crystal  symmetry  case  theory  VBM depth below vacuum [eV]
Sr2ZrSnO6  P4/mbm  (100) surface, 5.8 Å film  DFT-PBE  5.44
rutile GeO2  P42/mnm  (100) surface, 13.3 Å film  HSE06@PBE  9.78
(110)-oriented SnGe surface  F-43m  H-terminated 10.8 Å slab  MS2  4.61
titanium(IV) oxide (TiO2)  -  (001) slab, approximately 14 Å thick  DFT-PBEsol  6.65
germanium(II) sulfide (GeS)  -  free-standing 2D crystal  PBE+D3  5.11
(111)-oriented cubic dipotassium hexabromoplatinate surface  Fm-3m  d_slab = 6.1 Å  DFT-r2SCAN  6.57
hafnium(IV) selenide (HfSe2)  P2_1/c  (001) face, d_slab = 6.5 Å  DFT-r2SCAN  6.31
(11-20)-oriented Pb2SSe surface  P3m1  d_slab = 8.4 Å  optB88-vdW  4.58